formula, symmetry, functional, result
SrScAs, "P4/nmm, no. 129", r²SCAN+rVV10, magnetic moment at the Sc site 0.59 μ_B; magnetic moment at the As site -0.04 μ_B
K4La3UTe8, "R-3m, no. 166", r²SCAN+rVV10, magnetic moment at the U site 2.83 μ_B
CuOsF6, P-31c, r²SCAN+U, magnetic moment at the Cu site 0.22 μ_B; magnetic moment at the Os site 1.33 μ_B; magnetic moment at the F site 0.11 μ_B
HfTiZn4, F-43m, r2SCAN meta-GGA, magnetic moment at the Hf site 0.42 μ_B; magnetic moment at the Ti site 1.37 μ_B
Sc2Ni6B, "Fm-3m, no. 225", r2SCAN meta-GGA, magnetic moment at the Ni site 0.15 μ_B
PbEuZr2O6, "Imm2, no. 44", r2SCAN meta-GGA, magnetic moment at the Eu site 6.69 μ_B
AmZr2F11, Ibam, r2SCAN meta-GGA, magnetic moment at the Am site 5.49 μ_B
TlBe2PuF8, R-3, r2SCAN meta-GGA, magnetic moment at the Pu site 4.42 μ_B
SrCeNi2P2, "P-3m1, no. 164", r2SCAN meta-GGA, magnetic moment at the Ce site 0.51 μ_B; magnetic moment at the Ni site -0.05 μ_B
Ba2UNpO6, P-1, r²SCAN+U, magnetic moment at the U site 1.66 μ_B; magnetic moment at the Np site 2.61 μ_B
Rb2NaCmF6, I4/m, r2SCAN meta-GGA, Cm magnetic moment 6.34 μ_B
Fr2RbMoF6, "Fm-3m, no. 225", r²SCAN+U, magnetic moment at the Mo site 1.75 μ_B; magnetic moment at the F site 0.03 μ_B
C4H12Cl2CuN20, P4nc, r²SCAN+rVV10, magnetic moment at the Cu site 0.69 μ_B
FePd12Sb3, "P4/mmm, no. 123", r2SCAN meta-GGA, magnetic moment at the Fe site 3.59 μ_B
NiPd6Zn2, "Fmmm, no. 69", r2SCAN meta-GGA, magnetic moment at the Ni site 1.16 μ_B
RaCo2P2, "I4/mmm, no. 139", r2SCAN meta-GGA, magnetic moment at the Co site 0.57 μ_B